formula; symmetry; functional; remark; formation enthalpy [eV per atom]
trigonal GaIn2H9; P-3m1; PET-MAD-S 1.6 (machine-learned potential); -; 0.29
monoclinic Mg2Ag4SiGeTe8; C2; PBE; doubtful: it includes the strain energy of another functional's geometry; -0.26